Computed values

With BEEF-vdW, we obtain for WSnPtS6 (space group Cm) (remark: doubtful) a DOS within ~0.2 eV of EF of 0.316 states/eV per atom.
With r2SCAN+rVV10, we obtain for NbTaCo (space group Imma) (on the lattice of NbTaV) a DOS within ~0.2 eV of EF of 0.797 states/eV per atom, a spin polarisation near the Fermi level of 10.79 % and a maximum site-projected spin moment of 1.504 μ_B.
With HSE06, we obtain for In4PSb3 (space group R3m) (-1.5% biaxial strain in the (0001) plane) a DOS within ~0.2 eV of EF of 0.027 states/eV per atom, a total energy per atom referenced to zero strain of 4.754 meV atom⁻¹ and an average in-plane stress (σxx + σyy)/2 (tensile > 0) of -1.585 GPa.
Calculations on AgNiSn (space group P4/nmm) with MS-B86bl yield a DOS within ~0.2 eV of EF of 0.584 states/eV per atom.
With LDA, we obtain for Ca2Co3Au (space group R-3m) (-1% biaxial strain in the (10-10) plane) a DOS within ~0.2 eV of EF of 0.892 states/eV per atom, a spin polarisation near the Fermi level of -57.68 % and a maximum site-projected spin moment of 1.334 μ_B.
With SCAN, we obtain for barium digermanide (space group P-3m1) (on the lattice of BaSi2) a DOS within ~0.2 eV of EF of 0.122 states/eV per atom.
With r2SCAN, we obtain for TaRh2Zn (space group P4/mmm) a DOS within ~0.2 eV of EF of 0.724 states/eV per atom, an average electron speed at the Fermi level of 4.549 10⁵ m/s, a direction-averaged Drude plasma frequency of 5.766 eV, a ħω_p,ab of 5.380 eV, a bare c-axis plasma frequency ωp,c of 6.470 eV and a direction-averaged resistivity scaling figure of merit (ρ0λ) of 8.355 10⁻¹⁶ Ω m².
Calculations on Cu3AuN (space group Pm-3m) with rev-vdW-DF2 yield a DOS within ~0.2 eV of EF of 0.461 states/eV per atom.